Task: estimate the LAK on r²SCAN geometries result for an O atom (bonded to 4 In; 2.50 Å from the defect) at an O vacancy with one H 2.6 Å away (charge -1; as H on metal; the missing O was bonded to 3 In; the metals nearest to the vacant site are In at 1.7 Å, In at 1.8 Å, In at 2.3 Å, In at 3.1 Å and Ga at 3.4 Å) in amorphous In-Ga-Zn-O (In:Ga:Zn = 2:1:1) (remark: such values missed their lab check; a learned potential made the glass; it may ionize in a larger cell; metals trap two of the electrons, and in HSE06 such forms are almost never as stable as charge +1).
Answer: NQCC C_Q for ¹⁷O 2.80 MHz

Task: estimate the r²SCAN result for an O atom (bonded to 1 In, 1 Ga and 1 Zn; 1.80 Å from the defect) at interstitial H (charge +1; as a hydroxyl; nearest metals Zn at 2.3 Å, In at 2.6 Å, Ga at 2.8 Å, Zn at 2.9 Å and Ga at 2.9 Å) in amorphous In-Ga-Zn-O (In:Ga:Zn = 1:3:2) (remark: such values missed their lab check; a learned potential made the glass; includes a lasting rearrangement of the glass).
Answer: NQCC C_Q for ¹⁷O 3.78 MHz and η (EFG) 0.86

Q: What does r²SCAN give for an O atom (bonded to 2 In and 1 Ga; 3.27 Å from the defect) at interstitial H (charge -1; as a hydroxyl; nearest metals Ga at 2.3 Å, In at 2.7 Å, In at 2.8 Å, In at 2.9 Å and In at 3.1 Å) in amorphous In-Ga oxide (In:Ga = 3:1) (remark: such values missed their lab check; a learned potential made the glass; metals trap two of the electrons, and in HSE06 such forms are almost never as stable as charge +1; includes a lasting rearrangement of the glass)?
A: The NQCC C_Q for ¹⁷O is 6.08 MHz and the η (EFG) is 0.40.

Task: estimate the r²SCAN result for an O atom (bonded to 3 In and 1 Zn; 3.08 Å from the defect) at an O vacancy (charge 0; the missing O was bonded to 1 In and 2 Zn; nearest metals Zn at 1.7 Å, In at 1.8 Å, Zn at 2.4 Å, In at 3.5 Å and In at 3.5 Å) in amorphous oxide of In and Zn in the atomic ratio 2:1 (remark: such values missed their lab check; a learned potential made the glass; includes a lasting rearrangement of the glass).
Answer: NQCC C_Q for ¹⁷O 3.50 MHz and η (EFG) 0.48

Task: estimate the r²SCAN result for an O atom (bonded to 2 In and 2 Ga at 1.88 to 2.36 Å) in amorphous oxide of In and Ga in the atomic ratio 1:1 (quenched, defect-free, sample ID 6) (remark: such values missed their lab check; a learned potential made the glass).
Answer: NQCC C_Q for ¹⁷O 2.94 MHz and η (EFG) 0.33

Task: estimate the r²SCAN result for an O atom (bonded to 3 Ga; 3.49 Å from the defect) at an O vacancy holding one H (charge -1; as H on metal; the missing O was bonded to 2 Ga and 1 Zn; nearest metals Ga at 1.2 Å, Ga at 1.8 Å, Zn at 2.1 Å, Ga at 3.4 Å and Ga at 3.7 Å) in amorphous oxide of Ga and Zn in the atomic ratio 1:1 (remark: such values missed their lab check; a learned potential made the glass; metals trap two of the electrons).
Answer: NQCC C_Q for ¹⁷O 4.21 MHz and η (EFG) 0.89

Q: What does LAK on r²SCAN geometries give for an O atom (bonded to 3 Ga; 3.11 Å from the defect) at an O vacancy (charge 0; the missing O was bonded to 3 Ga; nearest metals Ga at 1.5 Å, Ga at 1.5 Å, Ga at 2.4 Å, Ga at 3.0 Å and Ga at 3.0 Å) in amorphous oxide of In and Ga in the atomic ratio 1:2 (remark: such values missed their lab check; a learned potential made the glass)?
A: The NQCC C_Q for ¹⁷O is 6.27 MHz.

Task: estimate the r²SCAN result for an O atom (neighbours Ga at 1.86 Å (which has 5 O), Ga at 1.90 Å (4 O), Zn at 2.03 Å (5 O); 2.73 Å from the defect) at interstitial H (charge -1; as H on metal; nearest metals Ga at 1.6 Å, Ga at 1.8 Å, Ga at 2.8 Å, In at 3.0 Å and Ga at 3.2 Å) in amorphous In-Ga-Zn-O (In:Ga:Zn = 1:2:1) (remark: such values missed their lab check; a learned potential made the glass; usually not the lowest form at this charge).
Answer: NQCC C_Q for ¹⁷O 4.59 MHz and η (EFG) 0.19

Task: estimate the r²SCAN result for an O atom (bonded to 1 In, 2 Ga and 1 Zn; 2.91 Å from the defect) at an O vacancy with one H 3.5 Å away (charge -1; as H on metal; the missing O was bonded to 1 In, 1 Ga and 1 Zn; the metals nearest to the vacant site are Zn at 1.7 Å, In at 1.9 Å, In at 2.4 Å, Zn at 3.3 Å and In at 3.4 Å) in amorphous In-Ga-Zn-O (In:Ga:Zn = 2:1:2) (remark: such values missed their lab check; a learned potential made the glass; it may ionize in a larger cell; metals trap two of the electrons, and in HSE06 such forms are almost never as stable as charge +1).
Answer: NQCC C_Q for ¹⁷O 1.69 MHz and η (EFG) 0.26

Q: What does LAK on r²SCAN geometries give for an O atom (bonded to 4 In; 3.64 Å from the defect) at an O vacancy (charge +2; the missing O was bonded to 3 In; nearest metals In at 2.3 Å, In at 2.4 Å, In at 3.3 Å, In at 3.4 Å and In at 4.0 Å) in amorphous In2O3 (remark: such values missed their lab check; a learned potential made the glass; includes a lasting rearrangement of the glass)?
A: The NQCC C_Q for ¹⁷O is -1.89 MHz.

Task: estimate the LAK on r²SCAN geometries result for an O atom (bonded to 1 In and 2 Zn; 3.42 Å from the defect) at interstitial H (charge -1; as a hydroxyl; nearest metals In at 2.4 Å, In at 2.6 Å, Zn at 2.6 Å, Zn at 2.8 Å and Ga at 2.9 Å) in amorphous InGaZnO4 (cooled at 270 K/ps) (remark: such values missed their lab check; a learned potential made the glass; it may ionize in a larger cell; metals trap two of the electrons, and in HSE06 such forms are almost never as stable as charge +1; includes a lasting rearrangement of the glass).
Answer: NQCC C_Q for ¹⁷O 2.48 MHz

Task: estimate the HSE06 on r²SCAN geometries result for an O atom (bonded to 4 In and 1 Zn at 2.08 to 2.53 Å) in amorphous In-Ga-Zn-O (In:Ga:Zn = 4:1:1) (quenched, defect-free, sample ID 5) (remark: such values missed their lab check; a learned potential made the glass).
Answer: NQCC C_Q for ¹⁷O -0.96 MHz

Task: estimate the r²SCAN result for an O atom (bonded to 2 In and 1 Ga; to 3 In and 1 Ga without the defect; 2.59 Å from the defect) at an O vacancy with one H 3.6 Å away (charge -1; as H on metal; the missing O was bonded to 3 In; the metals nearest to the vacant site are Ga at 1.7 Å, In at 1.7 Å, In at 2.3 Å, In at 3.1 Å and In at 3.1 Å) in amorphous In-Ga-Zn-O (In:Ga:Zn = 3:1:1) (remark: such values missed their lab check; a learned potential made the glass; it may ionize in a larger cell; metals trap two of the electrons, and in HSE06 such forms are almost never as stable as charge +1).
Answer: NQCC C_Q for ¹⁷O 4.80 MHz and η (EFG) 0.32

Task: estimate the LAK on r²SCAN geometries result for an O atom (bonded to 1 In and 3 Zn; 3.84 Å from the defect) at interstitial H (charge -1; as a hydroxyl; nearest metals Zn at 2.4 Å, In at 2.5 Å, Zn at 2.6 Å, In at 2.7 Å and Zn at 2.7 Å) in amorphous oxide of In and Zn in the atomic ratio 1:2 (remark: such values missed their lab check; a learned potential made the glass; it may ionize in a larger cell; metals trap two of the electrons, and in HSE06 such forms are almost never as stable as charge +1).
Answer: NQCC C_Q for ¹⁷O -1.28 MHz

Task: estimate the r²SCAN result for an O atom (bonded to 3 In and 1 Zn at 1.99 to 2.21 Å) (the lower in coupling of 2 such) in amorphous In-Ga-Zn oxide (In:Ga:Zn = 2:1:3) (defect-free, quenched sample 5) (remark: such values missed their lab check; a learned potential made the glass).
Answer: NQCC C_Q for ¹⁷O -2.98 MHz and η (EFG) 0.53

Q: What does LAK on r²SCAN geometries give for an O atom (bonded to 3 In and 1 Ga; 3.88 Å from the defect) at interstitial H (charge -1; as a hydroxyl; nearest metals Ga at 2.3 Å, In at 2.4 Å, In at 2.5 Å, In at 2.7 Å and In at 2.8 Å) in amorphous oxide of In and Ga in the atomic ratio 2:1 (remark: such values missed their lab check; a learned potential made the glass; it may ionize in a larger cell; metals trap two of the electrons, and in HSE06 such forms are almost never as stable as charge +1)?
A: The NQCC C_Q for ¹⁷O is 2.05 MHz.

Task: estimate the LAK on r²SCAN geometries result for an O atom (bonded to 3 In and 1 Ga; 3.38 Å from the defect) at an O vacancy holding one H (charge +1; as H on metal; the missing O was bonded to 1 In, 1 Ga and 1 Zn; nearest metals Ga at 1.8 Å, Zn at 1.9 Å, In at 2.3 Å, Ga at 3.2 Å and Ga at 3.5 Å) in amorphous In-Ga-Zn oxide (In:Ga:Zn = 3:2:1) (remark: such values missed their lab check; a learned potential made the glass).
Answer: NQCC C_Q for ¹⁷O 2.55 MHz

Q: What does HSE06 on r²SCAN geometries give for an O atom (bonded to 1 Ga and 3 Zn at 1.84 to 2.14 Å) (the lower in coupling of 2 such) in amorphous oxide of Ga and Zn in the atomic ratio 1:5 (quenched, defect-free, sample ID 3) (remark: such values missed their lab check; a learned potential made the glass; the sign means little, as η is near 1)?
A: The NQCC C_Q for ¹⁷O is -2.53 MHz.

Task: estimate the LAK on r²SCAN geometries result for an O atom (bonded to 1 In and 2 Ga; 2.61 Å from the defect) at interstitial H (charge -1; as H on metal; nearest metals In at 1.8 Å, Ga at 2.5 Å, Ga at 2.7 Å, Ga at 2.9 Å and Ga at 3.0 Å) in amorphous oxide of In and Ga in the atomic ratio 1:5 (remark: such values missed their lab check; a learned potential made the glass; usually not the lowest form at this charge).
Answer: NQCC C_Q for ¹⁷O 5.50 MHz

Task: estimate the HSE06 on r²SCAN geometries result for an O atom (bonded to 3 Ga; 3.60 Å from the defect) at an O vacancy with one H 4.0 Å away (charge +1; as H on metal; the missing O was bonded to 3 Ga; the metals nearest to the vacant site are Ga at 1.7 Å, Ga at 2.1 Å, Ga at 2.4 Å, Ga at 3.0 Å and Ga at 3.4 Å) in amorphous oxide of Ga and Zn in the atomic ratio 5:1 (remark: such values missed their lab check; a learned potential made the glass; includes a lasting rearrangement of the glass).
Answer: NQCC C_Q for ¹⁷O 5.64 MHz

Task: estimate the r²SCAN result for an O atom (bonded to 4 In at 2.19 to 2.32 Å) in amorphous In-Ga-Zn-O (In:Ga:Zn = 10:1:1) (quenched, defect-free, sample ID 5) (remark: such values missed their lab check; a learned potential made the glass).
Answer: NQCC C_Q for ¹⁷O 2.81 MHz and η (EFG) 0.50

Q: What does HSE06 on r²SCAN geometries give for an O atom (bonded to 2 In and 1 Zn; 2.60 Å from the defect) at an O vacancy holding one H (charge +1; as H on metal; the missing O was bonded to 3 In and 1 Zn; nearest metals In at 2.0 Å, In at 2.3 Å, Zn at 2.6 Å, In at 2.7 Å and In at 3.6 Å) in amorphous oxide of In and Zn in the atomic ratio 1:3 (remark: such values missed their lab check; a learned potential made the glass)?
A: The NQCC C_Q for ¹⁷O is -3.12 MHz.

Q: What does HSE06 on r²SCAN geometries give for an O atom (bonded to 2 Ga and 1 Zn at 1.80 to 2.07 Å) in amorphous oxide of Ga and Zn in the atomic ratio 2:1 (quenched, defect-free, sample ID 4) (remark: such values missed their lab check; a learned potential made the glass)?
A: The NQCC C_Q for ¹⁷O is 4.40 MHz.

Q: What does r²SCAN give for an O atom (bonded to 3 In; to 4 In without the defect; 2.67 Å from the defect) at interstitial H (charge -1; as H on metal; nearest metals In at 1.8 Å, In at 1.9 Å, In at 3.0 Å, In at 3.5 Å and Zn at 3.6 Å) in amorphous oxide of In and Zn in the atomic ratio 5:1 (remark: such values missed their lab check; a learned potential made the glass; usually not the lowest form at this charge)?
A: The NQCC C_Q for ¹⁷O is 4.83 MHz and the η (EFG) is 0.28.